PBE run on hcp cadmium metal, point defect Sn(Cd), 1-in-36 doping, with +2% equibiaxial strain parallel to (0001) finished: substitution energy = 0.28 eV
PBE run on RuIrCo in Imm2, No. 44, (100) face, 6.7 Å thick finished: mean distance to the nearest neighbour = 2.531 Å, distance between the film's outermost nuclei = 5.115 Å, shortest distance between two atoms = 2.507 Å
PBEsol run on PtPdGeSi in Pmn2₁, No. 31, (100) face, 3.6 Å thick finished: work function = 4.63 eV
PBE run on NaMgF3 in Pnma, (100) surface, 8.2 Å film finished: electron affinity = 1.90 eV
LDA run on SnPtSe₄ in P-3m1, No. 164, point defect Bi(Se) (next to 3 Sn), 1-in-16 replacement finished: density of states within about 0.4 eV of the Fermi level = 0.307 states/eV per atom
PBE run on In₂CS in R3m, No. 160 finished: volume = 21.4 Å³/atom
PBEsol run on Ti₆Si₆C₁₁As in Cm, No. 8, far configuration finished: calculated widest gap near the Fermi level = 0.677 eV, calculated gap between filled and empty levels = 0.037 eV
PBEsol run on LaGdY₁₀ in Cm, No. 8 finished: magnetic moment = 0.65 μB/atom
PBEsol run on cubic argentous oxide in Pn-3m, No. 224, (111) face, 8.1 Å thick finished: ionization potential = 5.14 eV
PET-OMAD-S (machine-learned potential) run on HgZnSe₂ in P6₃mc, No. 186 finished: lowest optical phonon at the zone centre (negative if imaginary) = 23.57 cm⁻¹
HSE06@PBE run on moissanite-6H (carborundum), neutral point defect V(C) (site 3 of 3), 48-atom supercell finished: calculated widest gap near the Fermi level = 1.159 eV, calculated gap between filled and empty levels = 0.130 eV [experiment: undoped SiC (6H, P63mc): band gap 2.9 eV]
PBEsol run on K₂TaNbO₆ in Pm, No. 6, neutral point defect V(O) (site 2 of 5), 30-atom host supercell, chemical potentials taken from the elemental phases finished: formation energy = 5.43 eV